Calculated properties

layered hexagonal phase of AlN containing zinc at 8.33% and titanium at 8.33% of the cation sites, constrained to stay flat, unstressed, disorder represented by a single Al<sub>40</sub>Zn<sub>4</sub>Ti<sub>4</sub>N<sub>48</sub> quasirandom cell by r2SCAN (remark: the same calculation in HSE06 missed its lab check) => calculated band gap E<sub>g</sub> (counting any defect levels) 1.6 eV
Ga<sub>2</sub>O<sub>3</sub>(010) (β phase, bare surface), reaction GaCl3* + NH3(g) → GaCl3(NH3)* at a top Ga atom (originally bonded to 3 O), 1.37 nm² supercell by RPBE//r2SCAN+rVV10 (remark: not checked against measurements; a state may be metastable; the surface is metastable, as it has a lower form) => ligand uptake energy (negative = exothermic) -0.55 eV
NH<sub>2</sub>/NH-terminated β-Si<sub>3</sub>N<sub>4</sub>(0001) (6.0 NH<sub>2</sub> nm⁻², 6.0 NH nm⁻²), reaction N-InMe2* + NH3 → N-InMe(NH2)* + CH4 (co-reactant's ligand exchange; following N-H* + InMe3 → N-InMe2* + CH4; the grafted In is bonded to one N and two NH2 of the surface), 1.50 nm² supercell by rev-vdW-DF2//r2SCAN+rVV10 (remark: r2SCAN+rVV10 missed its lab check on barriers) => transition-state energy relative to the adsorbed state 1.31 eV, ΔE<sub>TS</sub> with reactants at infinite separation as reference 0.93 eV, E<sub>b</sub>,rev referenced to the adsorbed products 1.62 eV
InN (0001) face covered with adsorbed hydrogen, reaction GaCH3(g) + H* → GaH(CH3)* (insertion in a surface bond) at a surface In atom, θ_H = 0.75 ML, cell area 1.30 nm² by transition-state theory on r2SCAN+rVV10 (remark: not checked against measurements) => lg(k/s⁻¹), adsorbed state → TS, at 400 °C 5.7, lg(k/s⁻¹), adsorbed state → TS, at 550 °C 7.0, lg(k/s⁻¹), adsorbed state → TS, at 700 °C 7.9
amorphous In-Ga-Zn-O (In:Ga:Zn = 1:1:2), O atom (bonded to 1 In and 3 Zn at 1.94 to 2.22 Å), pristine, quenched model 2 by r2SCAN with semicore states (remark: such values missed their lab check; a learned potential made the glass) => ¹⁷O quadrupole coupling C_Q (eQV_zz/h) 2.16 MHz
reaction in which aqueous peracetic acid oxidizes the germanium–hydrogen bond of the GeH(SiH<sub>3</sub>)(OH)-H cluster model for SiGe, extra explicit H2O: 3, etchant: 1 mol/L, mechanism: one-step oxidation by ωB97M-V/SMD//B3LYP-D4 (remark: this method missed its lab check; probably too high, as this functional overestimates saddles with a long O-O bond) => electronic energy of the transition state relative to the separated reactants (Ge-O forms, H-O forms, Ge-H breaks and O-O breaks) 79.7 kJ/mol
amorphous InGaZnO4 (cooled at 3 K/ps), O atom (neighbours Ga at 1.84 Å (which has 4 O), Ga at 1.87 Å (4 O), Zn at 1.97 Å (4 O)), defect-free, quenched sample 4, 1 eV broadening, energy scale calibrated to ZnO's measured peak by r2SCAN with half a core hole (remark: not checked against measurements; a learned potential made the glass) => O K-edge absorption intensity at the top of peak 1 of 2 (as a cross section) 1.19 Mb, absolute height of the 2nd of 2 peaks in the oxygen K-edge absorption spectrum 0.65 Mb
an O vacancy in amorphous Ga-Zn oxide (Ga:Zn = 2:1), 168-atom sample no. 1 by HISS + transition-state theory with r2SCAN prefactors (remark: a learned potential made the glass; not checked against measurements) => log10 of the defect diffusivity in cm²/s, charge +2, 100 °C -32.3, log10 of the defect diffusivity in cm²/s, charge +2, 200 °C -25.8, log10 of the defect diffusivity in cm²/s, charge +2, 300 °C -21.5, log10 of the defect diffusivity in cm²/s, charge +2, 400 °C -18.5
TiN (space group Fm-3m), aluminum atoms randomly occupying titanium lattice sites, concentration 24% on the titanium sublattice, 12.0 per 100 sites overall, frozen ions, orientationally averaged by r2SCAN + Kubo-Greenwood on PBEsol geometries (remark: not checked against measurements) => residual (zero-temperature) resistivity 68.6 μΩ-cm, residual electrical resistivity normalized by defect concentration 5.7 μΩ cm per % of sites
amorphous gallium-zinc oxide (1:1 Ga:Zn), Zn atom (neighbours O at 1.87, 1.94, 2.04 and 2.28 Å; nearest metal Zn at 2.84 Å; 3.22 Å from the defect) at an O vacancy (charge +1; the missing O was bonded to 1 Ga and 2 Zn; nearest metals Ga at 1.5 Å, Zn at 2.1 Å, Zn at 2.2 Å, Ga at 2.9 Å and Ga at 3.2 Å) by LAK on r2SCAN geometries (remark: not checked against measurements; a learned potential made the glass; the isotropic part lacks core polarization; this form is never the stable one in HSE06) => zinc-67 isotropic hyperfine constant 14.5 MHz, smallest-magnitude ⁶⁷Zn A-tensor principal component 13.8 MHz, intermediate-magnitude principal value of the ⁶⁷Zn hyperfine tensor 14.2 MHz, largest-magnitude principal value of the ⁶⁷Zn hyperfine tensor 15.6 MHz
NH<sub>2</sub>-covered SiO<sub>2</sub>(101) in the α-cristobalite phase with an areal density of 4.9 NH<sub>2</sub>/nm², reaction N-H* + MoCl5 → N-MoCl4* + HCl, 1.63 nm² supercell, gas pressure 10 Pa by transition-state theory on HSE06-D3(BJ)//r2SCAN+rVV10 (remark: not checked against measurements; the adsorbed by-product has given its proton to another atom; the slab has a lower form; the surface is metastable, as it has a lower form) => Arrhenius activation energy for desorption of the gaseous product at 250 °C 0.75 eV, common logarithm of k<sub>des</sub> in s⁻¹ for the volatile product at 250 °C 9.4
AlN(0001) with NH<sub>3</sub> on one quarter of the topmost Al atoms and NH<sub>2</sub> on all the others, band of the Al-N stretch of NH2 bonded to Al (mixed with the motion of the slab's own bonds; the higher in wavenumber of 2 such; one mode per cell), 1.0 nm² surface cell by PBEsol (remark: the slab has an unscreened polarization field) => mean bond length ⟨r⟩ of the stretching bonds 1.868 Å